Simulation summary

HfCoGa2 (I4mm, No. 107) was studied in r²SCAN, where its formation energy from the elements equals -0.48 eV per atom. Sc4O4SeS2 (Pc, No. 7) was studied in r²SCAN, where its formation energy from the elements equals -2.95 eV per atom. Within r²SCAN+rVV10, Ti2Sn3O10 (Cmm2, No. 35) is found to have a formation energy from the elements of -2.49 eV per atom. PbPt2Te3 (P-3m1, No. 164) was studied in rev-vdW-DF2, where its formation energy from the elements equals -0.37 eV per atom.